Simulation summary

r2SCAN+rVV10 predicts that TaSi2(10-11) grown on TiO2(100) (P42/mnm) (remark: this method failed a lab check: work of separation) has an interfacial work of separation of 1.14 J/m².
r2SCAN+rVV10 predicts that tetragonal MoO2(101) grown on Ti2O3(01-12) has an interfacial work of separation of 3.46 J/m² and a shortest film–substrate distance of 1.88 Å.
r2SCAN+rVV10 predicts that La3TaO7(110) grown on YOF(0001) has an interfacial work of separation of 0.80 J/m², a shortest film–substrate distance of 2.19 Å and a dipole-induced potential shift at the interface of -0.50 eV.
r2SCAN+rVV10 predicts that Pnma PtSi(100) on Fm-3m Fe3Si(111) has an interfacial work of separation of 4.56 J/m², a shortest film–substrate distance of 2.28 Å and a contact potential difference V_CPD of 1.26 eV.
r2SCAN+rVV10 gives monoclinic ZrO2(11-1) grown on Ag2GeS3(100) an interfacial work of separation of 0.41 J/m², a shortest film–substrate distance of 2.38 Å and a dipole-induced potential shift at the interface of -0.31 eV.
r2SCAN+rVV10 predicts that MgBe2N2(10-11) grown on Ba3In2O6(001) has an interfacial work of separation of 1.02 J/m², a shortest film–substrate distance of 1.64 Å and a dipole-induced potential shift at the interface of 1.59 eV.
r2SCAN+rVV10 predicts that KPrO2(0001) grown on tetragonal HfO2(101) has an interfacial work of separation of 0.27 J/m², a shortest film–substrate distance of 3.13 Å and a dipole-induced potential shift at the interface of -0.62 eV.
r2SCAN+rVV10 gives Zr2Si(101) grown on Te2SO7(010) (remark: this method failed a lab check: work of separation) an interfacial work of separation of 1.13 J/m².
r2SCAN+rVV10 predicts that Pd7Se4(010) grown on TiO2(101) (P42/mnm) (remark: this method failed a lab check: work of separation) has an interfacial work of separation of 0.81 J/m².
r2SCAN+rVV10 predicts that Fe3Si(111) grown on SrPo(100) (remark: this method failed a lab check: work of separation) has an interfacial work of separation of 1.27 J/m².
r2SCAN+rVV10 predicts that a film of Mo(110) on RuSi(110) (caesium chloride type) has an interfacial work of separation of 4.40 J/m², an adhesion work (no more than twice the surface energy of the metal) of 4.40 J/m², a contact angle (CA) of 72 degrees and an interlayer distance at the interface of 2.21 Å.
r2SCAN+rVV10 gives Si2N2O(110) grown on FeAs2(010) an interfacial work of separation of 1.14 J/m², a shortest film–substrate distance of 1.88 Å and a dipole-induced potential shift at the interface of 0.02 eV.
r2SCAN+rVV10 gives a film of Tl(0001) on B-terminated ZrB2(0001) (aluminium diboride type) an interfacial work of separation of 2.03 J/m², an adhesion work (no more than twice the surface energy of the metal) of 0.94 J/m², a contact angle (CA) of 0 degrees and an interlayer distance at the interface of 2.36 Å.
r2SCAN+rVV10 predicts that TmNiSb(110) grown on ZrSe3(001) has an interfacial work of separation of 1.12 J/m², a shortest film–substrate distance of 2.43 Å and a dipole-induced potential shift at the interface of -1.02 eV.
r2SCAN+rVV10 predicts that Nb(100) grown on PrH2(111) has an interfacial work of separation of 2.21 J/m², a shortest film–substrate distance of 1.97 Å and a contact potential difference V_CPD of 0.71 eV.
r2SCAN+rVV10 gives AlP(110) grown on AgCd2GaS4(100) an interfacial work of separation of 0.98 J/m², a shortest film–substrate distance of 2.17 Å and a dipole-induced potential shift at the interface of -0.03 eV.
r2SCAN+rVV10 gives AuZn(111) grown on ZrCl2(0001) (remark: this method failed a lab check: work of separation) an interfacial work of separation of 0.35 J/m².
r2SCAN+rVV10 predicts that Ta3N5(110) grown on Li3N(10-10) has an interfacial work of separation of 2.22 J/m², a shortest film–substrate distance of 1.91 Å and a dipole-induced potential shift at the interface of 2.10 eV.
r2SCAN+rVV10 predicts that LiTl(110) grown on AlSb(110) (remark: this method failed a lab check: work of separation) has an interfacial work of separation of 0.96 J/m².
r2SCAN+rVV10 gives LaSeF(0001) grown on BaF2(111) an interfacial work of separation of 1.07 J/m², a shortest film–substrate distance of 2.28 Å and a dipole-induced potential shift at the interface of 1.94 eV.
r2SCAN+rVV10 predicts that AgInSe2(110) grown on ZnTe(110) has an interfacial work of separation of 0.89 J/m², a shortest cross-interface distance d_min of 2.42 Å and a dipole-induced energy shift at the interface of 0.20 eV.
r2SCAN+rVV10 predicts that Na(100) grown on PrN(100) (remark: this method failed a lab check: work of separation) has an interfacial work of separation of 0.55 J/m².
r2SCAN+rVV10 predicts that AgAlSe2(110) grown on AgInS2(110), lattice match 2 has an interfacial work of separation of 1.15 J/m², a shortest cross-interface distance d_min of 2.26 Å and a dipole-induced energy shift at the interface of 0.03 eV.
r2SCAN+rVV10 predicts that Ti5Al2C3(0001) grown on MgSiN2(010) (remark: this method failed a lab check: work of separation) has an interfacial work of separation of 3.16 J/m².
r2SCAN+rVV10 gives K2S(111) grown on InSb(110) an interfacial work of separation of 0.19 J/m², a shortest film–substrate distance of 3.44 Å and a dipole-induced potential shift at the interface of -1.06 eV.
r2SCAN+rVV10 gives SrSn(010) grown on AlO2H(100) (remark: this method failed a lab check: work of separation) an interfacial work of separation of 0.66 J/m².
r2SCAN+rVV10 predicts that a bilayer of NbOI2 has a work of adhesion of 0.249 J/m², a shear-mode force constant per unit area of 17.4 GPa/nm and an interlayer gap between outermost atomic planes of 2.842 Å.
r2SCAN+rVV10 predicts that In4Te3(010) grown on c-BN(110) has an interfacial work of separation of 0.20 J/m², a shortest film–substrate distance of 2.96 Å and a dipole-induced potential shift at the interface of 0.08 eV.
r2SCAN+rVV10 gives cubic CdSe(100) grown on tetragonal BaTiO3(100) an interfacial work of separation of 0.64 J/m², a shortest film–substrate distance of 2.30 Å and a dipole-induced potential shift at the interface of 0.74 eV.
r2SCAN+rVV10 predicts that TiAlN2(001) [rock salt (100)] grown on cubic TaN(100) has an interfacial work of separation of 1.94 J/m², a shortest film–substrate distance of 2.15 Å and a contact potential difference V_CPD of -1.46 eV.
r2SCAN+rVV10 predicts that a film of Ru(0001) on Ta2O5(110) (B-type pentoxide type) (remark: this method failed a lab check: a work of adhesion's change between two substrates) has an interfacial work of separation of 1.48 J/m², an adhesion work (no more than twice the surface energy of the metal) of 1.48 J/m² and a contact angle (CA) of 123 degrees.
r2SCAN+rVV10 predicts that I4/mmm Sr2ZnN2(001) on I-43m Ca4Al6O13(100) has an interfacial work of separation of 1.52 J/m², a shortest film–substrate distance of 1.81 Å and a dipole-induced potential shift at the interface of -0.06 eV.